First-principles data

Formula	Space group	Case	Method	Theoretical band-gap energy [eV]
Hf2In2N	R-3m, rhombohedral	at 4 GPa	MS-B86bl	0.00
Cs2POF5	I4mm	-	LDA	4.64
BaMgPH	P3m1, trigonal	-	DD-RSH-CAM	2.68
Ba3Sn2S7	I4/mmm, tetragonal	-	optB88-vdW	0.00